Simulation summary

When Ge substituting for Ti in L12 TiCo3 [Pm-3m] (12.5% Ge) is calculated with r²SCAN (remark: doubtful), the a-axis length is 3.583 angstrom, the mean dopant–neighbour distance over the 12 closest atoms is 2.512 angstrom and the relative change in volume per atom is -0.371 %.